Computed values

compound, case, theory, "local moment on the Mn atom (charge -1, in its PAW sphere) [μB]", "local moment on the Mn atom (charge -2, in its PAW sphere) [μB]"
h-boron nitride, Mn_{B}, r2SCAN+rVV10, 4.04, 3.69